{"formula": "m-HfO2", "case": "S incorporated on the O sublattice paired with Ta incorporated on the Hf sublattice (SO–TaHf), charge 0, spin 1/2, on the O site with 3 Hf at a mean 2.08 Å, about C1 symmetry, nucleus: O with 1 Ta at 2.11 Å and 3 Hf at 2.15 to 2.24 Å, 2.11 Å from the atom with the most spin", "xc": "DD-PBE0 on HSE06 geometries", "¹⁷O hyperfine coupling (Axx + Ayy + Azz)/3 [MHz]": -0.53, "uniaxial hyperfine constant b of the oxygen-17 nucleus (A∥ = a + 2b) [MHz]": -3.05, "eQV_zz/h at the ¹⁷O nucleus [MHz]": 0.97, "atomic spin population (Voronoi partitioning) [electrons]": 0.028}